DFT results

According to PBEsol, AlNi$_{5}$ (Cmmm, No. 65) (uniaxial ε_[001] = -4.5%, ε$_{⊥}$ = 0) has a lowest optical phonon at the zone centre (negative if imaginary) of 188.4 cm⁻¹.